{"compound": "NOZr6", "space_group": "R32", "method": "DFT (r2SCAN)", "D(E) averaged from about 0.4 eV below to about 0.4 eV above EF [states/eV per atom]": 0.655}
{"compound": "CuAlTe2", "space_group": "I-42d", "system": "Pd substituting for Cu, 1 in 8", "method": "DFT (r2SCAN)", "unit-cell parameter a [Å]": 6.034, "lattice constant c [Å]": 12.09, "doped-site bond distance d_avg, averaged over the 4 nearest neighbours [Å]": 2.641, "relative change in volume per atom [%]": 0.403}
{"compound": "FePt2W", "space_group": "P4/mmm", "system": "(110) surface, 3.8 Å film", "method": "hybrid DFT (HSE06)", "calculated bandgap energy [eV]": 0.00}
{"compound": "Mg3Pd4Ta", "space_group": "P4/mmm", "method": "MACE-MPA-0 (machine-learned potential)", "V/N [Å3/atom]": 16.2}
{"compound": "V4NiGa", "space_group": "Cmmm", "system": "(100) surface, 7.8 Å film", "method": "HISS+SOC", "remark": "doubtful: it includes the strain energy of another functional's geometry", "E_surf [J/m2]": 2.58}
{"compound": "CrMnPd6", "space_group": "P4/mmm", "system": "iron substitutional on manganese, 1 in 4", "method": "DFT (PBEsol)", "D(E) averaged from about 0.4 eV below to about 0.4 eV above EF [states/eV per atom]": 1.128, "spin polarisation of the electronic states near the Fermi level [%]": 35.81, "net μ_spin per cell [Bohr magnetons]": 26.77, "highest spin magnetic moment among all atomic sites [Bohr magnetons]": 3.908}
{"compound": "Rb2NaAsF6", "space_group": "Fm-3m", "system": "neutral Na vacancy, 40-atom cell, from the pure elements", "method": "DFT (PBEsol)", "E_f [eV]": 4.06}
{"compound": "Mo3Nb2Ta", "space_group": "Amm2", "system": "(010) surface, 4.8 Å film", "method": "hybrid DFT (HSE06)", "work function Φ [eV]": 3.68}
{"compound": "AsNbO4", "space_group": "Pc", "system": "chlorine substitutional on oxygen (site 3 of 4), 1 in 16", "method": "HISS", "calculated width of the largest electronic gap close to EF [eV]": 2.579, "calculated highest occupied to lowest unoccupied eigenvalue gap [eV]": 2.579, "net μ_spin per cell [Bohr magnetons]": 1, "highest spin magnetic moment among all atomic sites [Bohr magnetons]": 0.513}
{"compound": "AgS2SeY4", "space_group": "P2/m", "system": "neutral silver on the selenium site, 32-atom cell", "method": "DFT (r2SCAN)", "mean outward NN displacement Δr around the defect [Å]": 0.031, "maximum displacement of a host atom from its unrelaxed position [Å]": 0.213}
{"compound": "Y2NiF8", "space_group": "C2/m", "system": "(110) surface, 16.5 Å film", "method": "PBEsol+DMFT", "maximum long-time d-shell magnetic moment in the paramagnetic phase [Bohr magnetons]": 1.929, "largest instantaneous d-electron local moment [Bohr magnetons]": 1.947}
{"compound": "CaCu2Ge", "space_group": "P6_3/mmc", "system": "(10-10) surface, 10.7 Å film", "method": "DFT (r2SCAN)", "E_surf [J/m2]": 1.31}
{"compound": "As3Fe2Ti4", "system": "(010) film, about 11 Å thick ({10-10} on the underlying hexagonal axes), with Nb for the outermost Ti", "method": "hybrid DFT (HSE06)", "D(E) averaged from about 0.2 eV below to about 0.2 eV above EF [states/eV per atom]": 0.228, "spin polarisation of the electronic states near the Fermi level [%]": -59.46, "highest spin magnetic moment among all atomic sites [Bohr magnetons]": 3.032}
{"compound": "Ga2MgTe4", "space_group": "C2", "method": "DFT (PBEsol)", "mh* (harmonic average over directions) [m₀]": 0.274}
{"compound": "Cd2S2TeZn", "space_group": "Cm", "system": "(010) surface, 4.1 Å film", "method": "DFT (r2SCAN)", "E_surf [J/m2]": 0.28}
{"compound": "RbSrCl2Br", "space_group": "P4/mbm", "system": "(101) surface, 9.4 Å film", "method": "DFT (PBEsol)", "E_surf [J/m2]": 0.25}